DFT results

At the GGA-PBEsol level, Cd substituting for In in Zr4InN2 (Cmcm) (1 in 4) (remark: doubtful: it relaxed to a cell whose proportions differ from the given one's by over 8%) shows a N(E) within ~0.4 eV of EF of 0.390 states/eV per atom.

According to GGA-PBEsol, a Se-for-N substitution in Ge2N2O (Cmc2_1, orthorhombic) (1/16 substitution) (remark: doubtful) has a ΔE_sub of 2.8 eV.

According to r2SCAN+SOC, the (010) facet of intermetallic Au7Zn2Ga2 (Imm2, orthorhombic) (t_film = 18.5 Å) has an electron work function of 4.8 eV.

At the DFT-LDA level, a neutral Ge-on-Mg antisite in MgLa2Ge2 (P4/mbm) (30-atom cell) shows a N(E) within ~0.4 eV of EF of 0.399 states/eV per atom.